Computed values

cubic elemental manganese (Mn) in Fm3̄m | r2SCAN meta-GGA | density of states within about 0.2 eV of the Fermi level: 1.278 states/eV per atom | mean Fermi velocity: 4.333 10⁵ m/s | shear modulus (Hill average): 138.8 GPa | Young's modulus (Hill average): 359.2 GPa | elastic constant C11: 402.4 GPa | elastic constant C12: 234.6 GPa; vs experiment: Mn (A12, I-43m): Young's modulus = 196.13 GPa; Mn (I-43m): shear modulus = 80 GPa
trigonal In₃Sc₅N₈ in P3m1 | HSE06 hybrid DFT | computed smallest direct gap: 1.849 eV
orthorhombic InGaPSb in Pmm2, (001) in-plane biaxial strain of -2.4% | DFT (PBEsol) | energy relative to the unstrained cell: 8.949 meV/atom | mean in-plane stress, positive in tension: -2.213 GPa
tetragonal CsMgBi in P4/nmm | PBE0 | computed band gap: 1.65 eV
monoclinic NbWAsP₃ in Cm, (001) in-plane biaxial strain of -1.2% | rev-vdW-DF2 | density of states within about 0.2 eV of the Fermi level: 0.400 states/eV per atom | energy relative to the unstrained cell: 3.794 meV/atom | mean in-plane stress, positive in tension: -3.488 GPa
trigonal SbBP₂ in P3̄m1 | DFT-LDA (remark: without LO-TO splitting) | highest zone-center phonon: 812 cm⁻¹
orthorhombic SnHfO₄ in Cmmm | CHGNet 0.3.0 (machine-learned potential) (remark: without LO-TO splitting) | highest zone-center phonon: 686 cm⁻¹
orthorhombic V₁₀Fe₂CdSn₃ in Pmmm | DFT (PBE) | magnetic moment: 0.09 μB per atom